First-principles data

tetragonal K₃CrF₇ in P4/mbm, no. 127, +3% uniaxial deformation along [100] by revPBE -> max. atomic spin moment ms 1.856 μB